Relaxed structures from a DFT study of Mg on Si's site next to P on Si's site in SiO2 (P3221)

They can include metastable forms and reference structures, such as a clean host or a free molecule. Learned potentials proposed many of the starting structures, and made any amorphous part.

A periodic cell (MgO96PSi46, net moment 1 μB), relaxed in HSE06:
144
Lattice="-12.2981 4.2602 0 -2.4596 -12.7805 0 7.3788 4.2602 10.8321" pbc="T T T"
Si -6.01 -10.481 0.038
Si -8.484 -6.275 0.006
Si -1.153 -1.993 0.007
O -2.171 -6.054 0.579
O -11.996 2.488 0.641
O -7.066 2.537 0.626
O -4.551 -10.263 0.662
O -7.05 -6.005 0.675
O -11.727 -5.758 0.731
O -9.568 -1.791 0.665
O -4.623 -1.781 0.653
O -4.618 -6.796 1.094
O -12.024 -2.57 1.136
O -7.086 -2.496 1.146
O -9.467 -6.83 1.178
O -2.165 -2.479 1.169
O -9.52 1.805 1.161
O -4.593 1.849 1.182
O -2.119 -11.007 1.494
Si -1.181 -6.554 1.765
Si -6.04 -6.536 1.815
Si -3.62 -2.265 1.823
Si -8.528 -2.247 1.807
Si -10.983 2.014 1.794
Si -6.067 2.049 1.788
Si -3.604 -10.765 1.907
Si -10.848 -6.522 1.923
O -11.538 -7.861 2.435
O -1.723 -7.92 2.411
O -11.479 0.62 2.439
O -6.573 0.654 2.414
O -6.563 -7.912 2.462
O -4.117 -3.658 2.466
O -9.014 -3.629 2.478
O -1.837 0.667 2.477
O -1.078 -5.402 2.892
O -5.94 -5.43 2.979
O -3.595 -1.173 3.006
O -8.432 -1.117 2.954
O 1.355 -1.126 2.953
O -6.026 3.158 2.962
O -3.697 -9.607 3.061
O -10.794 -5.44 3.1
Si -7.517 -8.518 3.616
Si -2.651 -8.517 3.599
Si -5.044 -4.266 3.64
Si -0.149 -4.268 3.564
Si -7.48 0.02 3.584
Si -2.678 -0.012 3.647
Si -10.031 4.29 3.587
Si -9.886 -4.232 3.684
O -8.435 -7.347 4.241
O -3.495 -7.299 4.222
O -1.08 -3.123 4.205
O -10.839 -3.11 4.313
O -6 -3.132 4.271
O -8.41 1.149 4.255
O 1.363 1.144 4.294
O -3.631 1.073 4.361
O -1.687 -9.125 4.747
O 0.756 -4.896 4.745
O -6.517 -0.603 4.718
O -9.062 3.66 4.714
O -4.139 -4.863 4.831
O -8.927 -4.831 4.827
O -1.683 -0.631 4.757
O -4.162 3.614 4.789
Si -8.482 -6.258 5.432
Si -3.595 -6.253 5.436
Si 1.306 -6.231 5.444
Si -6.039 -1.98 5.404
Si -1.143 -2.011 5.375
Si -8.532 2.302 5.37
Si 1.288 2.29 5.419
Si -3.652 2.242 5.461
O 0.319 -1.769 6.01
O -7.086 2.619 6.018
O -7.032 -6.082 6.087
O -2.153 -5.995 6.1
O -4.598 -1.786 6.084
O -9.568 -1.652 6.134
O -2.205 2.478 6.116
O 2.745 2.542 6.061
O -4.59 -6.871 6.545
O -2.12 -2.521 6.544
O 2.78 -2.461 6.543
O -7.081 6.045 6.548
O 0.3 -6.763 6.58
O -7.096 -2.379 6.556
O -4.674 1.787 6.635
O 0.286 1.804 6.585
Si -6.022 -6.611 7.231
Si -1.144 -6.51 7.245
Si -3.573 -2.335 7.213
Si -8.517 -2.158 7.241
Si 1.319 -2.231 7.183
Si -6.133 2.106 7.197
Si 3.773 2.061 7.204
Si -1.163 2.006 7.253
O -4.016 -3.768 7.781
O -6.796 0.714 7.764
O -1.672 -7.888 7.883
O 3.283 -7.759 7.947
O 0.826 -3.609 7.854
O -1.639 0.608 7.897
O 3.263 0.691 7.879
O -4.141 4.798 7.859
O 1.39 -1.093 8.327
O 3.881 3.207 8.331
O -5.896 -5.529 8.392
O -1.018 -5.399 8.404
O 3.852 -5.232 8.399
O -3.478 -1.217 8.385
O -6.079 3.134 8.423
O -1.085 3.128 8.41
Si -5.046 -4.265 8.953
Si -0.081 -4.252 9.025
Si -2.583 -0.046 9.029
Si 2.303 0.048 9
P -7.57 0.157 8.981
Si -5.079 4.246 9.048
Si -0.15 4.278 9.043
Si 2.337 -8.465 9.051
O -5.978 -3.095 9.38
O 3.754 -3.011 9.496
O 1.386 -7.362 9.724
O -1.02 -3.118 9.677
O -3.531 1.093 9.662
O 1.359 1.169 9.654
O -5.994 5.399 9.686
O -1.081 5.418 9.683
O -6.67 -0.256 10.069
O -4.117 -4.837 10.174
O 0.881 -4.845 10.174
O -1.663 -0.645 10.218
O 3.218 -0.587 10.176
O -4.162 3.583 10.192
O 5.714 3.638 10.181
O 0.792 3.66 10.201
Si 3.743 -1.967 10.792
Mg -6.153 -1.948 10.801
Si -3.628 2.204 10.826
Si 1.303 2.273 10.831
Si -1.151 6.569 10.817

A periodic cell (MgO96PSi46, charge -1), relaxed in HSE06:
144
Lattice="-12.2981 4.2602 0 -2.4596 -12.7805 0 7.3788 4.2602 10.8321" pbc="T T T"
Si -6.002 -10.507 0.031
Si -8.506 -6.286 0.044
Mg -13.47 -6.128 0.002
O -2.208 -5.998 0.586
O -12.01 2.46 0.626
O -7.077 2.52 0.619
O -4.566 -10.297 0.687
O -7.071 -6.004 0.689
O -11.674 -5.871 0.737
O -9.594 -1.779 0.652
O -4.645 -1.783 0.66
O -4.621 -6.759 1.129
O -12.043 -2.554 1.129
O -7.113 -2.5 1.114
O -9.524 1.764 1.12
O -2.18 -2.491 1.154
O -4.609 1.798 1.153
O -9.447 -6.788 1.317
O -2.104 -11.071 1.485
Si -1.214 -6.542 1.733
P -10.883 -6.461 1.819
Si -6.044 -6.53 1.824
Si -3.631 -2.282 1.815
Si -8.551 -2.246 1.782
Si -10.973 2.022 1.766
Si -6.07 2.021 1.774
Si -3.575 -10.8 1.896
O -1.736 -7.888 2.435
O -11.43 -7.78 2.407
O -9.04 -3.64 2.438
O -6.595 0.639 2.415
O -6.581 -7.907 2.457
O -4.13 -3.67 2.462
O -1.823 0.642 2.494
O -11.464 0.664 2.475
O -1.078 -5.381 2.862
O -8.45 -1.133 2.942
O 1.427 -1.054 2.858
O -6.011 3.135 2.944
O -10.759 -5.517 3.047
O -5.977 -5.427 2.998
O -3.597 -1.191 2.999
O -3.673 -9.635 3.054
Si -9.972 4.332 3.542
Si -7.509 -8.542 3.614
Si -2.658 -8.522 3.596
Si -9.88 -4.268 3.648
Si -5.057 -4.271 3.64
Si -0.142 -4.28 3.562
Si -7.503 0.005 3.587
Si -2.681 -0.032 3.647
O -3.528 -7.333 4.248
O -1.068 -3.152 4.24
O -8.437 1.136 4.249
O -8.432 -7.4 4.278
O -10.876 -3.195 4.291
O -6.006 -3.132 4.262
O 1.432 1.181 4.255
O -3.639 1.048 4.359
O -9.011 3.666 4.644
O 0.775 -4.952 4.706
O -6.546 -0.624 4.716
O -1.688 -9.12 4.753
O -8.917 -4.874 4.772
O -4.143 -4.875 4.822
O -1.704 -0.662 4.769
O -4.12 3.594 4.757
Si -8.477 -6.278 5.436
Si -3.606 -6.262 5.441
Si 1.317 -6.288 5.413
Si -6.069 -1.996 5.415
Si -1.163 -2.035 5.4
Si -8.522 2.307 5.356
Si 1.299 2.295 5.411
Si -3.649 2.222 5.458
O 0.288 -1.76 6.043
O -7.075 2.618 5.984
O -7.032 -6.076 6.089
O -2.157 -6.002 6.092
O -4.615 -1.794 6.072
O -9.551 -1.738 6.073
O -2.193 2.437 6.109
O 2.746 2.547 6.075
O -7.11 -2.443 6.548
O 2.749 -2.409 6.513
O 0.29 1.76 6.55
O -4.593 -6.853 6.569
O 0.298 -6.779 6.558
O -2.15 -2.555 6.554
O -4.668 1.804 6.629
O -7.085 6.065 6.559
Si -6.032 -6.601 7.247
Si -1.137 -6.51 7.23
Si -3.609 -2.343 7.214
Si 1.311 -2.208 7.206
Si -6.156 2.045 7.189
Si -1.149 1.973 7.244
Si 3.767 2.05 7.221
Si -8.531 -2.195 7.257
O -6.786 0.68 7.709
O -4.068 -3.761 7.797
O -1.654 -7.892 7.872
O 3.247 -7.858 7.864
O 0.795 -3.571 7.893
O -1.618 0.589 7.923
O 3.262 0.666 7.87
O -4.149 4.799 7.85
O 1.371 -1.068 8.345
O -5.922 -5.531 8.416
O -1.01 -5.398 8.39
O 3.786 -5.339 8.404
O -3.487 -1.211 8.365
O -6.097 3.134 8.38
O -1.053 3.114 8.383
O 3.845 3.167 8.374
Si 2.336 -8.486 9.03
Si -5.097 -4.245 8.985
Si -2.599 -0.06 9.034
Si -7.604 0.135 9.021
Si 2.301 0.06 9.017
Si -5.107 4.229 9.017
Si -0.142 4.277 9.023
Si -0.09 -4.258 9.053
O -6.037 -3.102 9.431
O 3.661 -2.934 9.49
O 1.35 1.217 9.612
O -1.08 5.424 9.64
O 1.4 -7.365 9.697
O -3.527 1.094 9.654
O -6.014 5.391 9.663
O -1.066 -3.177 9.762
O 0.867 -4.866 10.192
O -4.128 -4.842 10.174
O -1.698 -0.679 10.233
O 3.17 -0.524 10.241
O -6.679 -0.204 10.219
O -4.183 3.58 10.168
O 5.706 3.628 10.175
O 0.781 3.684 10.209
Si 3.713 -1.959 10.766
Si -3.658 2.203 10.812
Si 1.291 2.285 10.817
Si 6.212 2.252 10.821
Si -1.156 6.559 10.789

A periodic cell (MgO96PSi46, charge -2, net moment 1 μB), relaxed in HSE06:
144
Lattice="-12.2981 4.2602 0 -2.4596 -12.7805 0 7.3788 4.2602 10.8321" pbc="T T T"
Si -3.619 -6.161 0.027
Si -10.985 -1.979 0.008
Si -1.177 -2.013 0.026
P -13.333 -6.367 0.279
O -11.594 -6.166 0.303
O -6.929 -5.991 0.544
O -2.124 -5.916 0.644
O -4.724 -10.234 0.702
O -9.536 -1.709 0.663
O -4.635 -1.741 0.671
O -12.014 2.475 0.661
O -7.087 2.46 0.662
O -2.389 -11.373 0.947
O -7.087 -2.484 1.141
O -9.545 1.718 1.112
O -4.651 1.662 1.068
O -9.291 -6.752 1.24
O -11.984 -2.452 1.177
O -2.179 -2.457 1.213
O -4.506 -6.555 1.355
Si -3.665 -10.847 1.744
Si -10.84 -6.55 1.675
Si -1.156 -6.454 1.796
Si -6.027 -6.437 1.809
Si -3.647 -2.257 1.837
Si -8.529 -2.229 1.808
Si -10.971 2.011 1.793
Si -6.045 1.97 1.792
O -11.374 -7.907 2.383
O -6.573 -7.83 2.405
O -9.042 -3.609 2.449
O -1.669 -7.801 2.5
O -4.179 -3.634 2.47
O -6.564 0.623 2.501
O -1.807 0.628 2.478
O -11.463 0.65 2.484
O -10.918 -5.395 2.812
O -3.397 -9.727 2.879
O 1.468 -1.103 2.913
O -5.904 3.12 2.913
O -6.134 -5.325 2.982
O -1.06 -5.339 2.968
O -3.599 -1.172 3.031
O -8.446 -1.116 2.966
Si -10.008 -4.292 3.546
Si -9.867 4.284 3.544
Si -7.45 -8.51 3.569
Si -2.578 -8.545 3.587
Si -5.116 -4.256 3.627
Si -0.092 -4.252 3.633
Si -7.512 0.002 3.652
Si -2.668 -0.02 3.66
O -10.976 -3.189 4.207
O 1.488 1.159 4.19
O -3.594 -7.507 4.299
O -8.4 -7.437 4.298
O -5.996 -3.117 4.324
O -0.993 -3.111 4.318
O -8.445 1.148 4.28
O -3.602 1.091 4.344
O -1.631 -9.155 4.749
O -9.1 -4.961 4.697
O -4.161 -4.965 4.718
O 0.858 -4.922 4.745
O -8.954 3.662 4.714
O -3.982 3.653 4.662
O -6.606 -0.647 4.804
O -1.677 -0.633 4.78
Si -8.535 -6.282 5.416
Si -3.656 -6.33 5.4
Si 1.34 -6.327 5.373
Si 1.362 2.245 5.374
Si -8.465 2.294 5.426
Si -3.565 2.296 5.42
Si -6.101 -2.007 5.499
Si -1.13 -1.985 5.461
O -2.189 -6.08 6.017
O -9.49 -1.925 5.97
O -7.01 2.529 6.041
O -2.065 2.478 5.994
O -7.101 -5.969 6.083
O -4.622 -1.76 6.09
O 0.294 -1.689 6.144
O 2.795 2.49 6.06
O 0.298 -6.762 6.528
O 0.354 1.716 6.52
O -4.658 -6.742 6.596
O -7.083 -2.558 6.635
O -2.166 -2.516 6.574
O 2.771 -2.398 6.554
O -4.529 1.972 6.635
O -7.074 5.996 6.58
Si -1.147 -6.503 7.172
Si -3.606 -2.227 7.244
Si -6.045 1.948 7.243
Si -1.09 1.991 7.179
Si 3.77 1.957 7.234
Si -6.103 -6.454 7.257
Si -8.583 -2.377 7.263
Si 1.349 -2.211 7.264
O -9.104 -3.875 7.704
O -6.44 0.542 7.75
O 0.824 -3.618 7.842
O -1.617 -7.87 7.878
O -4.126 -3.585 7.927
O -1.615 0.648 7.881
O 3.241 0.571 7.851
O -4.181 4.964 7.912
O -1.097 -5.332 8.276
O -1.009 3.135 8.315
O -5.994 -5.321 8.401
O -3.471 -1.089 8.359
O 3.799 3.026 8.438
O -6.028 3.13 8.382
O 3.6 -5.696 8.486
O 1.398 -1.13 8.457
Si 2.323 -8.587 8.977
Si -0.129 -4.247 8.975
Si -2.549 0.019 9.045
Si -5.105 4.25 9.033
Si -0.111 4.273 9.005
Si -5.048 -4.206 9.092
Si 2.336 0.023 9.079
Mg -7.544 -0.106 9.153
O 1.407 -7.431 9.622
O -1.039 -3.097 9.642
O 1.374 1.21 9.624
O -1.071 5.397 9.634
O 3.655 -2.948 9.728
O -3.47 1.153 9.705
O -6.043 5.358 9.735
O -5.946 -3.102 9.83
O 0.716 -4.946 10.142
O -4.09 -4.901 10.186
O -1.595 -0.609 10.187
O -4.117 3.646 10.163
O 5.706 3.605 10.165
O 0.786 3.671 10.2
O 3.23 -0.436 10.328
O -6.435 -0.772 10.621
Si 1.293 -6.305 10.769
Si -1.036 -1.985 10.811
Si 1.307 2.28 10.823
Si -1.143 6.493 10.815
